Computed values

1. RuAl2 in I4/mmm: r2SCAN meta-GGA average Bader volume of Ru 26.9 Å3, average Bader volume of Al 7.1 Å3
2. V3W3B4 in #38: r2SCAN meta-GGA average Bader volume of V 9.2 Å3, average Bader volume of W 13.7 Å3, average Bader volume of B 9.3 Å3
3. LaNi2Pt in #166: r2SCAN meta-GGA average Bader volume of La 19.5 Å3, average Bader volume of Ni 13.7 Å3, average Bader volume of Pt 19.6 Å3
4. Co2P2O7·2H2O in P21/c: r²SCAN+U average Bader volume of Co 9.4 Å3, average Bader volume of H 2.0 Å3, average Bader volume of P 2.8 Å3, average Bader volume of O 14.5 Å3
5. YbAs (ytterbium arsenide) in #225: r2SCAN meta-GGA average Bader volume of Yb 15.8 Å3, average Bader volume of As 32.4 Å3
6. MnOSe in #62: r²SCAN+rVV10 average Bader volume of Mn 8.4 Å3, average Bader volume of O 12.8 Å3, average Bader volume of Se 25.6 Å3
7. C3H9F5OSiTe in #14: r²SCAN+rVV10 average Bader volume of H 6.9 Å3, average Bader volume of Si 4.2 Å3, average Bader volume of C 14.4 Å3, average Bader volume of O 16.4 Å3, average Bader volume of Te 7.8 Å3, average Bader volume of F 16.5 Å3
8. Y12MgCo5 in Immm: r2SCAN meta-GGA average Bader volume of Y 21.7 Å3, average Bader volume of Mg 39.3 Å3, average Bader volume of Co 28.6 Å3
9. Ba3YbTa2O9 in P-3m1: r2SCAN meta-GGA average Bader volume of Ba 22.5 Å3, average Bader volume of Yb 12.6 Å3, average Bader volume of Ta 9.2 Å3, average Bader volume of O 13.5 Å3
10. CdFeI4 in #82: r²SCAN+U+rVV10 average Bader volume of Cd 22.9 Å3, average Bader volume of Fe 15.9 Å3, average Bader volume of I 49.0 Å3
11. YRu4B4 in #142: r2SCAN meta-GGA average Bader volume of Y 13.2 Å3, average Bader volume of Ru 14.8 Å3, average Bader volume of B 7.9 Å3
12. La3Mg4Ge4 in Immm: r2SCAN meta-GGA average Bader volume of La 26.3 Å3, average Bader volume of Mg 8.7 Å3, average Bader volume of Ge 37.8 Å3